According to r2SCAN+rVV10 shifted to the HSE06 gap, ClF<sub>3</sub>Os [P-1] has a static refractive index n(0) of 2.20, an ε<sub>∞</sub> of 4.83, a refractive index at 589 nm of 2.42, a long-wavelength Δn of 0.627, a birefringence at a wavelength of 589 nm of 0.947 and a direct absorption edge (α = 1 μm⁻¹) of 2.34 eV. According to r2SCAN+rVV10, the 119Sn Mössbauer spectrum of Br<sub>8</sub>Sn<sub>2</sub>Zr [C2/m] has a Sn Mössbauer isomer shift with respect to CaSnO<sub>3</sub> or SnO<sub>2</sub> of 4.02 mm/s, a Mössbauer quadrupole splitting of tin of 1.22 mm/s, an electric field gradient V<sub>zz</sub> at Sn of -13.1 ×10²¹ V/m² and a quadrupole asymmetry parameter for tin of 0.88. According to DFT-r2SCAN, AuLa<sub>2</sub>NRu [P4/mmm] has an ε″ (interband, 0.5 eV) of 57, an ε″ (interband, 0.75 eV) of 23, an ε″ (interband, 1 eV) of 21, an ε″ (interband, 1.25 eV) of 23, an ε″ (interband, 1.5 eV) of 24 and an ε″ (interband, 2 eV) of 18. According to DFT-r2SCAN, B<sub>6</sub>Ba<sub>2</sub>CaO<sub>12</sub> [R-3] has an electric field gradient V<sub>zz</sub> at Ba of 9.74 ×10²¹ V/m², a quadrupole asymmetry parameter for barium of 0.00, a size of the Ba NMR quadrupolar coupling C<sub>Q</sub> of 55.6 MHz, a Ba NQR frequency ν<sub>NQR</sub> (highest line) of 27.8 MHz, an electric field gradient V<sub>zz</sub> at Ca of -2.81 ×10²¹ V/m² and a quadrupole asymmetry parameter for calcium of 0.00. According to r2SCAN+U, CuF<sub>4</sub>Hg [I4/mcm] has a max. atomic-sphere spin moment m<sub>s</sub> of 0.79 μB and a total energy of the lowest non-AM ordering minus that of the lowest AM ordering of -1.1 meV per magnetic atom. At the DFT-r2SCAN level, In<sub>3</sub>ScY<sub>2</sub> [P4/mmm] shows a reflectance (λ = 450 nm) of 58 %, a reflectance (λ = 550 nm) of 57 %, a reflectance (λ = 633 nm) of 59 % and a reflectance (λ = 650 nm) of 59 %. At the DFT-r2SCAN level, CsCl-type MgPd shows an enthalpy of formation of -0.72 eV per atom. At the DFT-r2SCAN level, HfTiCoNi [F-43m] shows a g(E<sub>F</sub>) of 0.76 per eV per atom.